Simulation summary

Task: estimate the r2SCAN+U result for TiFeBiPbO$_6$ (Imm2).
Answer: density 7.65 g/cm³ and energy above competing phases 19 meV/atom

Task: estimate the r2SCAN+U+rVV10 result for Mg$_2$CsCl$_5$ (P-62m).
Answer: computed band gap 4.8 eV

Task: estimate the GGA-PBE result for Ba$_3$Te$_4$ (Immm).
Answer: computed band gap 1.1 eV

Q: What does r2SCAN+rVV10 give for LiBaCl3 (Cmcm)?
A: The volume is 24 Å³ per atom.

Task: estimate the r2SCAN+rVV10 result for Li$_4$KBr$_5$ (Cmc2$_1$).
Answer: formation energy -1.7 eV per atom

Q: What does r2SCAN+rVV10 give for Rb5Pd2Cl9 (I4/mmm)?
A: The formation energy is -1.7 eV per atom.

Task: estimate the r2SCAN+U result for FeMnO$_4$ (Cmcm).
Answer: density 4.16 g/cm³ and energy above competing phases 230 meV/atom

Q: What does r²SCAN give for cubic fluoroperovskite sodium trifluoroberyllate?
A: The bulk modulus is 116 GPa.

Task: estimate the r²SCAN result for GdBi2O4I (P4/mmm).
Answer: shear modulus 40 GPa and Young's modulus 101 GPa

Q: What does r²SCAN give for the neptunium nickel boride NpNiB4 (P4/mmm)?
A: The volume is 10 Å³ per atom.

Q: What does r²SCAN give for zircon-type PuSiO$_4$?
A: The density is 7.39 g/cm³ and the cohesive energy is 6.45 eV/atom.
Experimentally, it has a density of 7.366 g/cm³ (α, tetragonal).

Task: estimate the r²SCAN result for AcGe (Cmcm).
Answer: magnetic moment 0.2 μB per atom